Simulation summary

Fe6BSi2 [#157], neutral Fe antisite on the Si site, 27-atom cell / r2SCAN / mean outward shift of the defect site's first shell of neighbours 0.063 Å / largest shift of a host atom 0.189 Å